Relaxed structures from a DFT study of the reaction O-H* + LaCp3 → O-La(C5H5)2* + CpH (first ligand exchange) on hydroxylated hexagonal La2O3(0001), with 10.0 OH per nm²

They can include metastable forms and reference structures, such as a clean host or a free molecule. Learned potentials proposed many of the starting structures, and made any amorphous part.

A slab (C15H27La37O60), relaxed in r2SCAN+rVV10 with the first 45 atoms held:
139
Lattice="11.7859 0 0 -5.893 10.2069 0 0 0 30" pbc="T T F"
O 1.963 1.134 6
O 5.891 1.134 6
O 9.82 1.134 6
O -0.001 4.536 6
O 3.927 4.536 6
O 7.856 4.536 6
O -1.966 7.938 6
O 1.963 7.938 6
O 5.891 7.938 6
La -0.001 2.267 6.603
La 3.928 2.267 6.603
La 7.856 2.267 6.603
La -1.965 5.67 6.603
La 1.963 5.67 6.603
La 5.892 5.67 6.603
La -3.93 9.072 6.603
La -0.001 9.072 6.603
La 3.928 9.072 6.603
O 3.926 0 8.106
O 7.855 0 8.106
O 11.784 0 8.106
O 1.962 3.402 8.106
O 5.891 3.402 8.106
O 9.82 3.402 8.106
O -0.002 6.805 8.106
O 3.926 6.805 8.106
O 7.855 6.805 8.106
La 1.96 1.131 9.585
La 5.888 1.131 9.585
La 9.817 1.131 9.585
La -0.005 4.533 9.585
La 3.924 4.533 9.585
La 7.853 4.533 9.585
La -1.969 7.936 9.585
La 1.96 7.936 9.585
La 5.888 7.936 9.585
O -0.004 2.265 10.241
O 3.924 2.265 10.241
O 7.853 2.265 10.241
O -1.968 5.668 10.241
O 1.96 5.668 10.241
O 5.889 5.668 10.241
O -3.933 9.07 10.241
O -0.004 9.07 10.241
O 3.924 9.07 10.241
O 5.895 7.93 11.938
O 5.891 1.041 12.015
O 1.915 1.186 12.03
O 9.861 1.181 12.008
O 3.99 4.567 12.085
O 7.774 4.552 12.092
O -1.929 7.901 12.147
O 1.913 7.892 12.169
O 0.005 4.56 12.313
La 3.925 2.224 12.695
La 7.858 2.216 12.687
La -2.07 5.626 12.731
La 5.888 5.79 12.739
La -4.005 9.117 12.733
La -0.012 9.073 12.685
La 4.006 9.122 12.714
La -0.013 2.195 12.812
La 2.06 5.625 12.757
O 5.886 9.991 14.052
O 5.893 2.731 14.243
O 9.279 3.222 14.314
O -4.098 7.195 14.265
O 4.075 7.238 14.284
O 3.661 0.231 14.435
O 2.545 3.272 14.36
O 8.191 0.155 14.45
H 5.87 3.607 14.704
O -1.739 5.854 15.075
O 0.011 8.677 15.082
O 1.714 5.906 15.171
O 5.862 5.169 15.255
O 0.013 2.364 15.355
La 2.209 8.098 15.739
La 5.883 0.769 15.84
La 2.061 1.412 15.826
La 9.75 1.413 15.832
La 8.071 4.645 15.842
La 5.906 7.754 15.771
La -2.145 8.029 15.825
La 3.687 4.661 15.926
La -0.015 4.629 16.008
O -4.213 9.366 16.624
O 7.551 2.342 16.675
O 4.253 2.372 16.797
O 4.296 9.415 16.751
O 7.844 6.618 17.223
O 3.884 6.679 17.249
O -1.846 3.768 17.341
O 1.816 3.665 17.371
O -0.532 6.956 17.498
H 7.639 2.24 17.645
H -4.071 9.318 17.586
O 1.409 9.575 17.567
O -1.398 9.746 17.558
H 4.124 9.338 17.698
H 4.16 2.251 17.751
H 3.824 0.008 18.089
H -0.891 6.298 18.11
H 2.066 10.038 18.123
H -3.861 6.843 18.156
H 3.835 6.837 18.197
H -2.031 3.521 18.251
H 1.886 3.552 18.324
H 1.506 1.306 18.916
H 10.232 1.561 18.924
H 1.824 5.737 19.097
H 8.1 3.229 19.312
La -0.058 8.607 19.267
C 2.191 0.636 19.427
C 9.276 1.309 19.372
H -4.831 8.917 19.445
C 8.174 2.182 19.587
C -3.939 9.476 19.707
H -0.712 5.15 19.783
C 1.28 6.155 19.934
C 9 0.098 20.034
C 3.384 1.013 20.078
H 3.806 2.01 20.116
H 3.796 9.478 20.15
C -0.069 5.877 20.267
C 7.221 1.503 20.358
C -2.896 9.008 20.525
C 7.724 0.214 20.639
H 6.296 1.919 20.731
C -2.008 10.089 20.76
C 1.778 7.071 20.882
H 2.781 7.471 20.921
H -2.853 8.035 20.995
C -0.396 6.62 21.418
H 1.434 9.74 21.38
H -1.196 10.1 21.482
C 0.739 7.365 21.794
H -1.335 6.586 21.952
H 0.815 8.002 22.663

A slab (C15H27La37O60), relaxed in r2SCAN+rVV10 with the first 45 atoms held:
139
Lattice="11.7859 0 0 -5.893 10.2069 0 0 0 30" pbc="T T F"
O 1.963 1.134 6
O 5.891 1.134 6
O 9.82 1.134 6
O -0.001 4.536 6
O 3.927 4.536 6
O 7.856 4.536 6
O -1.966 7.938 6
O 1.963 7.938 6
O 5.891 7.938 6
La -0.001 2.267 6.603
La 3.928 2.267 6.603
La 7.856 2.267 6.603
La -1.965 5.67 6.603
La 1.963 5.67 6.603
La 5.892 5.67 6.603
La -3.93 9.072 6.603
La -0.001 9.072 6.603
La 3.928 9.072 6.603
O 3.926 0 8.106
O 7.855 0 8.106
O 11.784 0 8.106
O 1.962 3.402 8.106
O 5.891 3.402 8.106
O 9.82 3.402 8.106
O -0.002 6.805 8.106
O 3.926 6.805 8.106
O 7.855 6.805 8.106
La 1.96 1.131 9.585
La 5.888 1.131 9.585
La 9.817 1.131 9.585
La -0.005 4.533 9.585
La 3.924 4.533 9.585
La 7.853 4.533 9.585
La -1.969 7.936 9.585
La 1.96 7.936 9.585
La 5.888 7.936 9.585
O -0.004 2.265 10.241
O 3.924 2.265 10.241
O 7.853 2.265 10.241
O -1.968 5.668 10.241
O 1.96 5.668 10.241
O 5.889 5.668 10.241
O -3.933 9.07 10.241
O -0.004 9.07 10.241
O 3.924 9.07 10.241
O 5.881 7.936 11.945
O 5.881 1.022 12.014
O 1.917 1.178 12.012
O 9.864 1.203 12.033
O 3.994 4.557 12.076
O 7.775 4.579 12.069
O -1.91 7.87 12.171
O 1.93 7.891 12.175
O 0 4.575 12.294
La 3.924 2.222 12.681
La 7.829 2.23 12.684
La 5.878 5.787 12.738
La -3.991 9.108 12.697
La 0.007 9.057 12.696
La 3.994 9.135 12.722
La 0.003 2.23 12.767
La -2.071 5.607 12.774
La 2.078 5.608 12.795
O 5.993 9.99 14.117
O 5.861 2.71 14.24
O 2.548 3.202 14.328
O 9.129 3.321 14.344
O -4.068 7.183 14.278
O 4.086 7.308 14.266
O 3.615 0.057 14.394
O 8.108 0.241 14.401
H 5.874 3.601 14.677
O 0.022 8.602 15.136
O -0.124 2.462 15.248
O 5.846 5.145 15.233
O 1.81 5.782 15.18
O -1.69 5.91 15.211
La 1.888 1.355 15.689
La 5.878 7.794 15.741
La -2.218 8.099 15.709
La 5.886 0.74 15.8
La 9.658 1.462 15.806
La 2.221 7.992 15.822
La 8.046 4.701 15.906
La 3.735 4.488 16.068
La 0.02 4.635 16.136
O 4.273 9.443 16.627
O 4.064 2.081 16.668
O 7.461 2.405 16.733
O -4.216 9.447 16.838
O 4.012 6.688 17.153
O 1.706 3.422 17.298
O 7.849 6.726 17.256
O -1.9 3.666 17.378
O 1.483 9.788 17.489
H 4.194 2.162 17.64
H 4.111 9.365 17.581
O -1.335 9.536 17.614
H 7.519 2.328 17.694
H -4.156 9.051 17.712
O 0.856 6.793 17.777
H 8.04 0.043 18.035
H -2.072 10.052 17.964
H 4.049 6.731 18.113
H 2.094 3.303 18.186
H 1.428 6.155 18.228
H 7.884 6.718 18.217
H -2.004 3.478 18.316
H 5.727 4.766 18.647
H 10.399 1.14 18.905
C 4.973 4.084 19.028
H 6.058 2.132 19.154
La 0.218 8.614 19.183
C 5.157 2.709 19.314
H -1.984 6.007 19.251
C 9.633 0.587 19.44
C 3.684 4.443 19.489
H 3.267 5.443 19.529
H 4.636 8.754 19.602
C 3.817 9.432 19.814
C 3.979 2.223 19.913
H -3.148 8.352 19.935
C 8.471 1.133 20.025
H 8.161 2.171 19.995
C 3.069 3.294 20.028
C -1.661 6.686 20.032
H 3.814 1.215 20.278
C -2.26 7.919 20.378
H 2.101 3.255 20.511
C 2.713 9.141 20.637
C 7.832 0.118 20.767
H 0.105 5.628 20.884
C -0.552 6.488 20.885
H 2.562 8.215 21.184
H 6.989 0.266 21.435
C -1.518 8.484 21.438
C -0.465 7.597 21.753
H -1.739 9.414 21.944
H 0.264 7.735 22.538

A slab (C15H27La37O60), relaxed in r2SCAN+rVV10 with the first 45 atoms held:
139
Lattice="11.7859 0 0 -5.893 10.2069 0 0 0 30" pbc="T T F"
O 1.963 1.134 6
O 5.891 1.134 6
O 9.82 1.134 6
O -0.001 4.536 6
O 3.927 4.536 6
O 7.856 4.536 6
O -1.966 7.938 6
O 1.963 7.938 6
O 5.891 7.938 6
La -0.001 2.267 6.603
La 3.928 2.267 6.603
La 7.856 2.267 6.603
La -1.965 5.67 6.603
La 1.963 5.67 6.603
La 5.892 5.67 6.603
La -3.93 9.072 6.603
La -0.001 9.072 6.603
La 3.928 9.072 6.603
O 3.926 0 8.106
O 7.855 0 8.106
O 11.784 0 8.106
O 1.962 3.402 8.106
O 5.891 3.402 8.106
O 9.82 3.402 8.106
O -0.002 6.805 8.106
O 3.926 6.805 8.106
O 7.855 6.805 8.106
La 1.96 1.131 9.585
La 5.888 1.131 9.585
La 9.817 1.131 9.585
La -0.005 4.533 9.585
La 3.924 4.533 9.585
La 7.853 4.533 9.585
La -1.969 7.936 9.585
La 1.96 7.936 9.585
La 5.888 7.936 9.585
O -0.004 2.265 10.241
O 3.924 2.265 10.241
O 7.853 2.265 10.241
O -1.968 5.668 10.241
O 1.96 5.668 10.241
O 5.889 5.668 10.241
O -3.933 9.07 10.241
O -0.004 9.07 10.241
O 3.924 9.07 10.241
O 5.896 7.956 11.946
O 5.882 1.014 12.006
O 1.902 1.187 12.038
O 9.876 1.182 12.021
O 3.973 4.572 12.091
O 7.766 4.551 12.093
O -1.92 7.889 12.139
O 1.928 7.89 12.17
O 0.014 4.569 12.258
La 3.927 2.215 12.685
La 7.843 2.201 12.677
La -2.065 5.617 12.728
La 5.88 5.802 12.729
La -3.975 9.113 12.732
La -0.009 9.054 12.701
La 4.002 9.126 12.717
La -0.016 2.243 12.799
La 2.052 5.624 12.785
O 5.879 2.657 14.237
O 5.981 9.974 14.189
O 9.224 3.209 14.284
O 2.547 3.252 14.332
O -4.08 7.188 14.279
O 4.079 7.292 14.281
O 3.623 0.15 14.422
O 8.211 0.125 14.456
H 5.85 3.556 14.653
O 5.83 5.116 15.144
O -1.709 5.83 15.06
O 0.027 8.605 15.107
O -0.043 2.465 15.329
O 1.736 5.881 15.26
La 1.962 1.373 15.731
La 9.726 1.449 15.842
La 8.03 4.636 15.765
La 5.918 7.828 15.754
La -2.148 8.001 15.845
La 2.259 8.104 15.781
La 5.887 0.722 15.868
La 3.7 4.597 15.92
La -0.039 4.691 16.187
O 7.516 2.343 16.655
O 4.206 2.284 16.757
O 4.308 9.472 16.803
O -4.181 9.44 16.874
O 4.092 6.664 17.142
O 7.764 6.604 17.171
O -1.946 3.758 17.339
O 1.804 3.504 17.356
H 7.574 2.282 17.634
O 1.398 9.554 17.58
O -1.33 9.701 17.558
H 4.145 2.223 17.717
O -0.886 6.809 17.654
H 4.125 9.38 17.746
H -4.175 9.156 17.794
H -2.129 10.035 17.974
H 1.906 6.003 18.108
H -1.485 6.226 18.139
H 7.808 6.581 18.13
H 4.029 6.693 18.103
H 9.544 3.481 18.21
H 1.979 10.035 18.199
H 1.916 3.548 18.312
C 1.75 6.297 19.136
H 10.045 1.857 19.23
H 7.816 3.453 19.28
La -0.102 8.478 19.372
H 3.28 7.893 19.45
H -3.683 7.959 19.451
C 9.049 1.589 19.567
C 7.89 2.416 19.593
H 2.808 0.359 19.773
H 0.053 4.994 19.786
C 2.484 7.274 19.839
C 0.775 5.768 20.015
C -2.957 8.365 20.143
C 8.735 0.392 20.231
C 6.869 1.715 20.253
C -2.648 9.733 20.312
H 5.885 2.103 20.481
H 3.545 9.815 20.475
C 7.385 0.462 20.651
C 1.964 7.353 21.149
C -2.24 7.627 21.108
C 0.922 6.413 21.257
H -2.288 6.557 21.258
C -1.731 9.839 21.377
H 1.026 10.001 21.367
H 4.573 0.549 21.772
H 2.323 8.001 21.935
C -1.483 8.541 21.871
H 0.335 6.215 22.141
H -0.844 8.298 22.706

A slab (C15H27La37O60), relaxed in r2SCAN+rVV10 with the first 45 atoms held:
139
Lattice="11.7859 0 0 -5.893 10.2069 0 0 0 30" pbc="T T F"
O 1.963 1.134 6
O 5.892 1.134 6
O 9.82 1.134 6
O -0.001 4.536 6
O 3.927 4.536 6
O 7.856 4.536 6
O -1.966 7.938 6
O 1.963 7.938 6
O 5.892 7.938 6
La -0.001 2.267 6.603
La 3.928 2.267 6.603
La 7.856 2.267 6.603
La -1.965 5.67 6.603
La 1.963 5.67 6.603
La 5.892 5.67 6.603
La -3.93 9.072 6.603
La -0.001 9.072 6.603
La 3.928 9.072 6.603
O 3.926 0 8.106
O 7.855 0 8.106
O 11.784 0 8.106
O 1.962 3.402 8.106
O 5.891 3.402 8.106
O 9.82 3.402 8.106
O -0.002 6.805 8.106
O 3.926 6.805 8.106
O 7.855 6.805 8.106
La 1.96 1.131 9.585
La 5.888 1.131 9.585
La 9.817 1.131 9.585
La -0.005 4.533 9.585
La 3.924 4.533 9.585
La 7.853 4.533 9.585
La -1.969 7.936 9.585
La 1.96 7.936 9.585
La 5.888 7.936 9.585
O -0.004 2.265 10.241
O 3.924 2.265 10.241
O 7.853 2.265 10.241
O -1.968 5.668 10.241
O 1.96 5.668 10.241
O 5.889 5.668 10.241
O -3.933 9.07 10.241
O -0.004 9.07 10.241
O 3.924 9.07 10.241
O 5.873 1.06 12.01
O 1.884 1.158 12.037
O 9.894 1.18 12.034
O 5.89 7.933 11.957
O 3.967 4.571 12.108
O 7.784 4.562 12.092
O -1.893 7.87 12.099
O 1.941 7.922 12.143
O -0.012 4.547 12.244
La 3.89 2.224 12.676
La 7.858 2.208 12.699
La -2.064 5.636 12.748
La 2.027 5.646 12.743
La 5.886 5.779 12.726
La -3.936 9.05 12.711
La -0.006 9.091 12.673
La 3.997 9.117 12.741
La -0.01 2.248 12.802
O 5.825 2.781 14.217
O -5.656 9.9 14.2
O 3.658 0.126 14.348
O 2.391 3.196 14.302
O 9.217 3.233 14.349
O -4.01 7.072 14.266
O 4.06 7.291 14.293
O 8.154 0.249 14.4
H 5.859 3.653 14.688
O 0.028 8.731 15.026
O -1.6 5.85 15.133
O 1.714 5.85 15.11
O 5.819 5.193 15.239
O -0.111 2.338 15.52
La 1.849 1.13 15.569
La 5.93 7.765 15.741
La 5.815 0.816 15.799
La 3.651 4.609 15.828
La 8.066 4.739 15.771
La 2.13 8.06 15.843
La 9.537 1.445 15.974
La -1.953 7.979 15.993
La 0.013 4.61 16.16
O 3.856 2.264 16.688
O 7.285 2.588 16.728
O 4.47 9.491 16.704
O -4.051 9.279 16.801
O 3.934 6.726 17.162
O 7.93 6.583 17.306
O 0.151 6.903 17.284
O 1.768 10.027 17.297
O -1.956 3.689 17.385
H 3.93 2.241 17.65
H 4.106 9.311 17.579
O -1.087 9.686 17.585
H 7.337 2.487 17.686
H -4.15 9.118 17.744
O 2.027 4.537 17.826
H 1.844 5.486 17.94
H 5.488 4.222 17.981
H 0.345 2.032 18.071
H 3.979 6.587 18.114
H 0.037 7.361 18.123
H 1.184 9.907 18.056
H 9.553 3.759 18.303
H 7.865 6.512 18.263
H -1.69 9.977 18.273
H 2.654 0.754 18.638
C 5.295 4.042 19.032
C 0.76 1.844 19.055
H 5.286 1.806 19.171
C 1.971 1.179 19.359
H 1.895 7.28 19.449
C 5.211 2.773 19.653
H -0.334 5.796 19.765
H 5.28 6.099 19.891
C 5.216 5.029 20.038
La 2.512 3.905 20.116
C 0.166 2.234 20.27
C 1.666 6.64 20.292
H -0.768 2.767 20.376
C 0.486 5.872 20.467
C 2.115 1.145 20.763
C 5.089 2.983 21.046
H 2.928 0.687 21.307
C 1.002 1.803 21.326
C 5.095 4.372 21.283
C 2.473 6.464 21.432
H 3.432 6.929 21.607
C 0.572 5.229 21.717
H 5.03 2.21 21.799
H -0.174 4.58 22.151
H 5.029 4.852 22.249
C 1.808 5.578 22.307
H 0.81 1.937 22.381
H 2.165 5.256 23.276

A slab (H12La36O60), relaxed in r2SCAN+rVV10 with the first 45 atoms held:
108
Lattice="11.7859 0 0 -5.893 10.2069 0 0 0 30" pbc="T T F"
O 1.963 1.134 6
O 5.892 1.134 6
O 9.82 1.134 6
O -0.001 4.536 6
O 3.927 4.536 6
O 7.856 4.536 6
O -1.966 7.938 6
O 1.963 7.938 6
O 5.892 7.938 6
La -0.001 2.267 6.603
La 3.928 2.267 6.603
La 7.856 2.267 6.603
La -1.965 5.67 6.603
La 1.963 5.67 6.603
La 5.892 5.67 6.603
La -3.93 9.072 6.603
La -0.001 9.072 6.603
La 3.928 9.072 6.603
O 3.926 0 8.106
O 7.855 0 8.106
O 11.784 0 8.106
O 1.962 3.402 8.106
O 5.891 3.402 8.106
O 9.82 3.402 8.106
O -0.002 6.805 8.106
O 3.926 6.805 8.106
O 7.855 6.805 8.106
La 1.96 1.131 9.585
La 5.888 1.131 9.585
La 9.817 1.131 9.585
La -0.005 4.533 9.585
La 3.924 4.533 9.585
La 7.853 4.533 9.585
La -1.969 7.936 9.585
La 1.96 7.936 9.585
La 5.888 7.936 9.585
O -0.004 2.265 10.241
O 3.924 2.265 10.241
O 7.853 2.265 10.241
O -1.968 5.668 10.241
O 1.96 5.668 10.241
O 5.889 5.668 10.241
O -3.933 9.07 10.241
O -0.004 9.07 10.241
O 3.924 9.07 10.241
O 5.897 1.048 12.011
O 1.888 1.181 12.045
O 9.886 1.158 12.04
O 5.891 7.936 11.963
O 3.997 4.574 12.082
O 7.804 4.569 12.108
O -1.951 7.905 12.131
O 1.906 7.879 12.121
O -0.006 4.562 12.257
La 3.926 2.222 12.684
La 7.87 2.211 12.678
La -2.051 5.644 12.749
La 5.891 5.785 12.736
La -3.997 9.113 12.748
La -0.009 9.072 12.66
La 3.952 9.075 12.747
La -0.008 2.249 12.797
La 2.057 5.632 12.752
O 5.93 2.775 14.212
O 5.748 9.864 14.246
O 9.292 3.175 14.328
O 2.602 3.261 14.344
O 4.034 7.143 14.308
O -4.056 7.289 14.321
O 8.146 0.134 14.409
O 3.631 0.244 14.395
H 5.9 3.65 14.676
O -0.052 8.667 14.993
O -1.746 5.797 15.136
O 1.66 5.852 15.127
O 5.933 5.189 15.233
O 0.092 2.358 15.331
La 9.852 1.284 15.7
La 5.879 7.828 15.745
La 5.881 0.774 15.764
La 3.717 4.723 15.818
La 2.149 1.42 15.855
La 8.093 4.572 15.859
La -2.115 7.991 15.891
La 1.989 8.012 15.921
La -0.008 4.626 16.161
O 7.621 2.245 16.712
O 4.376 2.5 16.732
O -4.352 9.448 16.796
O 4.07 9.395 16.895
O 7.885 6.595 17.233
O 3.853 6.658 17.323
O -0.088 6.879 17.279
O -1.849 3.535 17.394
O 1.896 3.623 17.388
O -1.685 9.907 17.399
H 4.265 2.217 17.646
H -3.836 9.397 17.611
O 1.117 9.658 17.561
H 7.752 2.235 17.665
H 4.075 8.912 17.727
H -0.95 9.753 18.01
H 1.871 10.078 17.984
H 0.018 7.355 18.108
H 7.903 6.72 18.185
H -1.927 3.48 18.35
H 2.137 3.609 18.317
H 3.802 6.557 18.277

A slab (C10H21La37O60), relaxed in r2SCAN+rVV10 with the first 45 atoms held:
128
Lattice="11.7859 0 0 -5.893 10.2069 0 0 0 30" pbc="T T F"
O 1.963 1.134 6
O 5.891 1.134 6
O 9.82 1.134 6
O -0.001 4.536 6
O 3.927 4.536 6
O 7.856 4.536 6
O -1.966 7.938 6
O 1.963 7.938 6
O 5.891 7.938 6
La -0.001 2.267 6.603
La 3.928 2.267 6.603
La 7.856 2.267 6.603
La -1.965 5.67 6.603
La 1.963 5.67 6.603
La 5.892 5.67 6.603
La -3.93 9.072 6.603
La -0.001 9.072 6.603
La 3.928 9.072 6.603
O 3.926 0 8.106
O 7.855 0 8.106
O 11.784 0 8.106
O 1.962 3.402 8.106
O 5.891 3.402 8.106
O 9.82 3.402 8.106
O -0.002 6.805 8.106
O 3.926 6.805 8.106
O 7.855 6.805 8.106
La 1.96 1.131 9.585
La 5.888 1.131 9.585
La 9.817 1.131 9.585
La -0.005 4.533 9.585
La 3.924 4.533 9.585
La 7.853 4.533 9.585
La -1.969 7.936 9.585
La 1.96 7.936 9.585
La 5.888 7.936 9.585
O -0.004 2.265 10.241
O 3.924 2.265 10.241
O 7.853 2.265 10.241
O -1.968 5.668 10.241
O 1.96 5.668 10.241
O 5.889 5.668 10.241
O -3.933 9.07 10.241
O -0.004 9.07 10.241
O 3.924 9.07 10.241
O 5.899 7.938 11.944
O 5.89 1.036 12.01
O 1.904 1.19 12.033
O 9.873 1.182 12.019
O 3.992 4.568 12.089
O 7.788 4.56 12.097
O -1.945 7.895 12.144
O 1.91 7.88 12.155
O -0.001 4.564 12.287
La 3.933 2.218 12.694
La 7.853 2.213 12.674
La -2.066 5.628 12.749
La 5.887 5.794 12.744
La -4.002 9.123 12.738
La -0.017 9.063 12.678
La 3.99 9.107 12.707
La -0.005 2.226 12.795
La 2.06 5.623 12.771
O 5.81 9.974 14.146
O 5.926 2.716 14.249
O 9.241 3.184 14.338
O 2.574 3.265 14.345
O 4.074 7.19 14.254
O -4.085 7.251 14.291
O 8.169 0.109 14.391
O 3.612 0.2 14.398
H 5.883 3.6 14.692
O -0.044 8.588 15.038
O -1.769 5.789 15.128
O 5.897 5.158 15.239
O 1.682 5.885 15.202
O 0.045 2.406 15.346
La 9.816 1.341 15.732
La 2.184 8.111 15.736
La 5.924 0.713 15.83
La 2.092 1.41 15.819
La 5.878 7.781 15.778
La -2.191 7.994 15.82
La 8.063 4.572 15.89
La 3.703 4.666 15.895
La -0.017 4.637 16.132
O 4.298 2.376 16.743
O -4.25 9.383 16.702
O 7.61 2.274 16.764
O 4.292 9.435 16.834
O 7.82 6.593 17.235
O 3.926 6.678 17.203
O -1.839 3.65 17.427
O 1.872 3.662 17.393
O 1.381 9.583 17.427
O -1.46 9.768 17.454
H 7.704 2.011 17.686
H 4.194 2.215 17.692
O -0.656 6.828 17.674
H -4.093 9.335 17.656
H 3.79 9.333 17.653
H -2.117 10.202 18.028
H 3.877 6.858 18.146
H -1.21 6.245 18.21
H 7.844 6.804 18.172
H 9.741 3.433 18.339
H 2.047 3.509 18.326
H 1.668 1.379 18.966
La 0.109 8.739 19.01
H 2.171 5.979 19.254
C 2.468 0.845 19.468
H 3.512 8.296 19.691
H 4.005 2.428 19.818
H -4.339 9.046 19.813
C 3.685 1.398 19.925
C -3.494 9.715 19.926
C 1.928 6.741 19.983
C 2.619 7.954 20.2
C 4.369 0.407 20.658
C -2.325 9.443 20.66
C 0.849 6.689 20.895
H 0.146 5.873 20.997
H 5.273 0.559 21.239
H -2.128 8.538 21.223
C 1.958 8.656 21.232
H 2.263 9.606 21.649
C 0.869 7.869 21.667
H 0.186 8.121 22.465

A slab (C10H21La37O60), relaxed in r2SCAN+rVV10 with the first 45 atoms held:
128
Lattice="11.7859 0 0 -5.893 10.2069 0 0 0 30" pbc="T T F"
O 1.963 1.134 6
O 5.891 1.134 6
O 9.82 1.134 6
O -0.001 4.536 6
O 3.927 4.536 6
O 7.856 4.536 6
O -1.966 7.938 6
O 1.963 7.938 6
O 5.891 7.938 6
La -0.001 2.267 6.603
La 3.928 2.267 6.603
La 7.856 2.267 6.603
La -1.965 5.67 6.603
La 1.963 5.67 6.603
La 5.892 5.67 6.603
La -3.93 9.072 6.603
La -0.001 9.072 6.603
La 3.928 9.072 6.603
O 3.926 0 8.106
O 7.855 0 8.106
O 11.784 0 8.106
O 1.962 3.402 8.106
O 5.891 3.402 8.106
O 9.82 3.402 8.106
O -0.002 6.805 8.106
O 3.926 6.805 8.106
O 7.855 6.805 8.106
La 1.96 1.131 9.585
La 5.888 1.131 9.585
La 9.817 1.131 9.585
La -0.005 4.533 9.585
La 3.924 4.533 9.585
La 7.853 4.533 9.585
La -1.969 7.936 9.585
La 1.96 7.936 9.585
La 5.888 7.936 9.585
O -0.004 2.265 10.241
O 3.924 2.265 10.241
O 7.853 2.265 10.241
O -1.968 5.668 10.241
O 1.96 5.668 10.241
O 5.889 5.668 10.241
O -3.933 9.07 10.241
O -0.004 9.07 10.241
O 3.924 9.07 10.241
O 5.878 7.943 11.946
O 5.88 1.041 12.007
O 1.901 1.176 12.021
O 9.88 1.194 12.036
O 3.984 4.561 12.099
O 7.776 4.564 12.091
O -1.904 7.866 12.141
O 1.947 7.905 12.149
O -0.008 4.56 12.277
La 3.917 2.221 12.671
La 7.838 2.212 12.702
La -3.973 9.08 12.689
La 0.006 9.069 12.684
La 3.994 9.127 12.736
La -0.005 2.239 12.784
La -2.075 5.618 12.77
La 2.054 5.631 12.753
La 5.885 5.796 12.752
O -4.065 7.143 14.248
O -5.703 9.984 14.179
O 5.82 2.706 14.267
O 2.486 3.168 14.327
O 9.184 3.268 14.349
O 4.097 7.293 14.285
O 3.617 0.056 14.351
O 8.169 0.223 14.395
H 5.87 3.599 14.696
O 0.048 8.611 15.041
O 1.776 5.79 15.123
O 5.85 5.15 15.24
O -1.661 5.882 15.193
O -0.097 2.401 15.403
La 1.873 1.212 15.593
La 5.912 7.768 15.792
La 2.201 8.005 15.818
La -2.161 8.087 15.754
La 5.811 0.719 15.857
La 9.622 1.443 15.871
La 3.684 4.525 15.925
La 8.059 4.69 15.875
La 0.02 4.633 16.141
O 4.273 9.411 16.671
O 3.977 2.19 16.763
O 7.392 2.432 16.763
O -4.263 9.404 16.871
O 4.007 6.622 17.187
O 7.867 6.662 17.214
O -1.913 3.684 17.387
O -1.361 9.558 17.443
O 1.48 9.811 17.438
O 1.873 4.079 17.62
H 4.126 9.343 17.625
H 3.902 1.869 17.669
H 7.515 2.273 17.71
O 0.695 6.879 17.655
H -3.723 9.344 17.67
H 8.021 0.03 18.03
H 1.217 6.185 18.086
H 3.906 6.73 18.137
H -3.878 6.872 18.15
H 9.697 3.567 18.325
H 2.012 3.667 18.475
H 10.172 1.398 18.942
La -0.055 8.728 19.019
H -2.129 5.982 19.2
C 9.371 0.862 19.442
H -3.449 8.292 19.719
H 7.847 2.452 19.821
H 4.384 9.055 19.763
C 8.162 1.419 19.917
C 3.545 9.729 19.891
C -1.873 6.72 19.951
C -2.555 7.929 20.211
C 7.48 0.426 20.649
C 2.384 9.459 20.636
C -0.785 6.634 20.849
H -0.082 5.814 20.915
H 6.582 0.578 21.238
H 2.189 8.551 21.196
C -1.881 8.596 21.257
C -0.791 7.79 21.656
H -2.176 9.535 21.706
H -0.099 8.015 22.455
